Calculated properties

[DFT (r2SCAN)] Zn₂SnO₄ (P₄₁₂₂) with 12.5% of the Zn sites occupied by Ga (3.1×10²¹ cm⁻³), ordered neutral dopants, site coordinated by 6 O, undoped-host r2SCAN lattice, point symmetry 2 (remark: not checked against measurements; another form is close in energy, and other methods may prefer it): spin-orbit correction to the Fermi energy measured from the conduction band minimum of the undoped host with rigid bands at the same electron density = -0.001 eV
[PBEsol on HSE06+D3(BJ) geometries] 1L MoS₂ covered by amorphous SiO₂, S vacancy with added 2 F (charge +2; 1.2 Å into the monolayer MoS2 from the interface; nearest its centre are F at 1.3 Å, Mo at 2.2 Å and S at 2.2 Å) in a stack (remark: atoms' shifts narrowly missed their lab check; one small model of the interface): change in initial-state Mo 3d binding energy caused by the defect at one atom 4.3 Å from its centre = 0.94 eV, change in initial-state S 2p binding energy caused by the defect at one atom 4.6 Å from its centre = 0.90 eV, change in initial-state S 2p binding energy caused by the defect at one atom 4.7 Å from its centre = 0.84 eV, change in initial-state Mo 3d binding energy caused by the defect at one atom 5.0 Å from its centre = 0.78 eV, change in initial-state S 2p binding energy caused by the defect at one atom 5.4 Å from its centre = 0.78 eV
[ωB97M-V/SMD//B3LYP-D4 with 12 explicit outer waters] [Pt(SO₄)(H₂O)₃] = [Pt(SO₄)(OH)(H₂O)₂]⁻ + H⁺ in aqueous solution, ligand, in any protonation state: sulfate (remark: this method missed its lab check; the method's mean absolute error on like measurements is 1.6 log units): ionisation constant pKa at 25 °C = 5.2, standard Gibbs energy of reaction (ΔrG°) at 25 °C = 29.8 kJ/mol
[DD-r2SCAN] zinc-blende gallium arsenide, H–Ga defect pair (Hᵢ–Ga_As), total magnetic moment 0 μB for q = +1 and 1 μB for q = 0 (remark: the spin is unsure): configuration coordinate displacement ΔQ for the +1/0 transition = 3.25 amu^½ Å, largest atomic displacement between the +1 and 0 charge states = 0.25 Å
[DFT (r2SCAN)] low-density amorphous structure of InGaZnO₄ at 4.75 grams per cubic centimetre, O atom (bonded to 2 In and 1 Ga; 3.85 Å from the defect) at an O vacancy with one H 4.1 Å away (charge +1; as H on metal; the missing O was bonded to 2 Ga and 1 Zn; the metals nearest to the vacant site are Zn at 2.0 Å, Ga at 2.5 Å, Ga at 3.3 Å, In at 3.6 Å and In at 3.7 Å) (remark: such values missed their lab check; a learned potential made the glass; includes a lasting rearrangement of the glass): C_Q(¹⁷O) = 4.57 MHz, ηQ = 0.29
[DFT (r2SCAN)] interstitial O near the interface of Al2O3 on 4H-SiC(0001), 5.2 Å into the amorphous Al2O3 from interface 2, the C face, (000-1), of 4H-SiC against Al2O3, bonded to 2 Al at charge 0, bonded to 3 Al at charge -2, Fermi level at the VBM of 4H-SiC, against O2 molecules (remark: one site in one model; its depth differs with its charge; not checked against measurements): ΔEf, charge state -2 = -0.02 eV
[RPBE//rev-vdW-DF2] the reaction CH3C(CH3)NH* → CH3C(CH3)N* + H* on Al-terminated NiAl(100) (remark: not checked against measurements): energy of reaction with all species adsorbed separately = -0.37 eV
[r2SCAN+rVV10] hydroxylated (1̄11) face of monoclinic-phase ZrO₂ bearing 4.5 bridging OH groups per square nanometer, surface O atom (bonded to H and Zr; 0.8 Å above the adsorbate-free surface's top heavy atom) beside intact adsorbed Ti(NMe2)4, adsorbed at an areal density of 0.75/nm² (remark: a bond of the surface opens): bonded O–H distance = 0.96 Å, bonded O–Zr distance = 2.03 Å
[transition-state theory on HSE06//r2SCAN+rVV10 with r2SCAN+rVV10's prefactor] a single Na adatom on monolayer MoTe2 (remark: the same calculation in r2SCAN+rVV10 missed its lab check on barriers; only a scale, as the barrier is under 3 kT): per-path rate constant for hopping in the lowest-barrier direction at 25 °C = 2.6e+11 s⁻¹, per-path rate constant for hopping in the lowest-barrier direction at 100 °C = 3.9e+11 s⁻¹, per-path rate constant for hopping in the lowest-barrier direction at 250 °C = 6e+11 s⁻¹, per-path rate constant for hopping in the lowest-barrier direction at 400 °C = 7.7e+11 s⁻¹
[DFT (r2SCAN)] amorphous 3:1:1 indium-gallium-zinc oxide, O atom (bonded to 3 In and 1 Ga; 3.91 Å from the defect) at interstitial H (charge -1; as H on metal; nearest metals In at 1.7 Å, Ga at 2.4 Å, Ga at 2.9 Å, In at 2.9 Å and In at 3.2 Å) (remark: such values missed their lab check; a learned potential made the glass; usually not the lowest form at this charge): C_Q(¹⁷O) = 1.11 MHz, ηQ = 0.83
[HSE06 on r2SCAN geometries] amorphous In-Ga oxide (In:Ga = 1:2), O atom (bonded to 2 In and 2 Ga; 2.75 Å from the defect) at interstitial H (charge +1; as a hydroxyl; nearest metals Ga at 2.4 Å, Ga at 2.5 Å, In at 2.5 Å, Ga at 2.6 Å and In at 2.8 Å) (remark: such values missed their lab check; a learned potential made the glass): C_Q(¹⁷O) = 2.85 MHz
[HSE06 ΔSCF on r2SCAN+rVV10 geometries] a-SiO₂ terminated by OSi(CH3)3 (2.1 nm⁻²) and OH (2.1 nm⁻²), O atom (in O2; bonded to O, and to Si of the surface) of reacted O2 (turned into CH3O2 (with CH3 from the slab, on Si)), adsorbed at an areal density of 0.69/nm² (remark: not checked against measurements; one small patch, and a learned potential made the glass; the surface is metastable, as it has a lower form; other products may be lower): O 1s core-level shift with respect to O bound to 2 H atoms in gaseous H₂O = -2.20 eV